| Crystal | Space group | System | Functional | Remark | Result |
|---|---|---|---|---|---|
| BaRhZn2 | R3m | - | r²SCAN | - | mean density of states in a window of roughly ±0.2 eV centred on E_F 0.476 states/eV per atom; mean Fermi velocity ⟨v_F⟩ 4.317 10⁵ m/s; Hill-averaged shear modulus G_H 18.37 GPa; Hill-averaged Young's modulus 49.75 GPa; elastic stiffness constant C11 108.0 GPa; elastic stiffness constant C12 63.11 GPa |
| TiNiSi2 | P4/nmm, tetragonal | - | r²SCAN+rVV10 | - | mean density of states in a window of roughly ±0.2 eV centred on E_F 0.681 states/eV per atom |
| Sc3Pt2Sn3 | P-62m, hexagonal | - | HSE06 | - | mean density of states in a window of roughly ±0.2 eV centred on E_F 0.354 states/eV per atom |
| (10-10)-oriented BaPdGe2 surface | R-3m, rhombohedral | 12.4 Å thick | LDA | - | mean density of states in a window of roughly ±0.2 eV centred on E_F 0.328 states/eV per atom |
| (0 0 1)-oriented SrLaAu3 surface | Cmcm, orthorhombic | 9.1 Å thick | r²SCAN+rVV10 | - | mean density of states in a window of roughly ±0.2 eV centred on E_F 0.635 states/eV per atom |
| Ca2In3 | Fdd2 | (100) surface, 10.8 Å film | MS-PBEl | - | mean density of states in a window of roughly ±0.2 eV centred on E_F 0.634 states/eV per atom |
| (1 0 0)-oriented LaIrGeN surface | P4/nmm, tetragonal | 12.1 Å thick | GGA-PBEsol | - | mean density of states in a window of roughly ±0.2 eV centred on E_F 0.303 states/eV per atom |
| MgIn2 | Cm, monoclinic | - | HSEsol | - | mean density of states in a window of roughly ±0.2 eV centred on E_F 0.382 states/eV per atom |
| (0 0 1)-oriented Al4Si surface | I4/m, tetragonal | 14.1 Å thick | LDA | - | mean density of states in a window of roughly ±0.2 eV centred on E_F 0.427 states/eV per atom |
| (1 0 0)-oriented BaAgCuSb2 surface | P4/nmm, tetragonal | 9.4 Å thick | HISS | - | mean density of states in a window of roughly ±0.2 eV centred on E_F 0.380 states/eV per atom |
| (1 1 0)-oriented Au2Al surface | Fm-3m, cubic | 17.0 Å thick | HSE06 | - | mean density of states in a window of roughly ±0.2 eV centred on E_F 0.292 states/eV per atom |
| RhCu5 | - | slab model of the (010) surface, thickness ≈ 7 Å, Ag substituted for the outermost Cu | r²SCAN | - | mean density of states in a window of roughly ±0.2 eV centred on E_F 0.458 states/eV per atom |
| EuRh2Ge2 | I4/mmm, tetragonal | - | GGA-PBEsol | - | mean density of states in a window of roughly ±0.2 eV centred on E_F 1.021 states/eV per atom; spin polarization near E_F 65.48 %; highest spin moment of any atom 6.730 μB |
| (1 0 0)-oriented SnTe5 surface | P2/m, monoclinic | 21.9 Å thick | r²SCAN+D3(BJ)-ATM | - | mean density of states in a window of roughly ±0.2 eV centred on E_F 0.583 states/eV per atom |
| MgY4Te5 | I4/m | (100) surface, 9.6 Å film | r²SCAN | - | mean density of states in a window of roughly ±0.2 eV centred on E_F 0.503 states/eV per atom |
| MgScHf | P4/nmm | (100) surface, 6.3 Å film | WC | doubtful | mean density of states in a window of roughly ±0.2 eV centred on E_F 1.385 states/eV per atom |
| (1 1 0)-oriented Sc2Au3Ag surface | P4mm, tetragonal | 9.9 Å thick | HSE06 | - | mean density of states in a window of roughly ±0.2 eV centred on E_F 0.438 states/eV per atom |
| (10-10)-oriented Zr6GeSb2 surface | P-62m, hexagonal | 19.5 Å thick | r²SCAN+SOC | - | mean density of states in a window of roughly ±0.2 eV centred on E_F 0.622 states/eV per atom |
| (10-10)-oriented Ti6Pb2O surface | P-3m1, trigonal | 20.6 Å thick | GGA-PBEsol | - | mean density of states in a window of roughly ±0.2 eV centred on E_F 1.079 states/eV per atom |
| (11-20)-oriented La3ZnIn2 surface | P-3m1, trigonal | 8.1 Å thick | HISS | - | mean density of states in a window of roughly ±0.2 eV centred on E_F 0.776 states/eV per atom |
| IrPt3 | Pm-3m, cubic | - | HSEsol | - | mean density of states in a window of roughly ±0.2 eV centred on E_F 0.995 states/eV per atom; mean Fermi velocity ⟨v_F⟩ 4.955 10⁵ m/s |
| (1 1 0)-oriented Ti3TaRu2 surface | P4/mmm, tetragonal | 6.5 Å thick | r²SCAN | - | mean density of states in a window of roughly ±0.2 eV centred on E_F 0.731 states/eV per atom |
| (11-20)-oriented SrLaIr2Ga2 surface | P-3m1, trigonal | 6.4 Å thick | GGA-PBEsol | - | mean density of states in a window of roughly ±0.2 eV centred on E_F 0.535 states/eV per atom |
| (1 1 0)-oriented trichromium dicarbide surface | Cmcm, orthorhombic | 5.3 Å thick | HSE06 | - | mean density of states in a window of roughly ±0.2 eV centred on E_F 0.371 states/eV per atom |
| (0 0 1)-oriented zeta-Fe2N-type CV2 surface | - | 7.5 Å thick | r²SCAN+D3(BJ) | - | mean density of states in a window of roughly ±0.2 eV centred on E_F 0.548 states/eV per atom |
| WMoPt4 | - | slab model of the (110) surface, thickness ≈ 8 Å, Ti substituted for the outermost Mo | GGA-PBEsol | - | mean density of states in a window of roughly ±0.2 eV centred on E_F 0.883 states/eV per atom |
| (11-20)-oriented Nb4InC2Bi surface | P-6m2, hexagonal | 8.1 Å thick | LDA | - | mean density of states in a window of roughly ±0.2 eV centred on E_F 0.667 states/eV per atom |
| Ga2PAs | - | slab model of the (0001) surface, thickness ≈ 13 Å, Al substituted for the outermost Ga | rMGGAC | doubtful: the run may have ended in a false, metastable or unconverged electronic or spin state | mean density of states in a window of roughly ±0.2 eV centred on E_F 0.620 states/eV per atom |
| (0 1 0)-oriented Ca3Ni2Ga3 surface | C2/m, monoclinic | 10.2 Å thick | r²SCAN+rVV10 | doubtful | mean density of states in a window of roughly ±0.2 eV centred on E_F 0.483 states/eV per atom |
| (10-10)-oriented Zr2Ni4ZnAl surface | P-3m1, trigonal | 14.1 Å thick | r²SCAN | - | mean density of states in a window of roughly ±0.2 eV centred on E_F 0.611 states/eV per atom |
| CrPtNi3 | C2/m | (100) surface, 6.3 Å film | HSE06 | doubtful | mean density of states in a window of roughly ±0.2 eV centred on E_F 0.601 states/eV per atom |
| Ni8N | Fm-3m, cubic | - | optPBE-vdW | - | mean density of states in a window of roughly ±0.2 eV centred on E_F 1.379 states/eV per atom; spin polarization near E_F -39.61 %; highest spin moment of any atom 0.590 μB |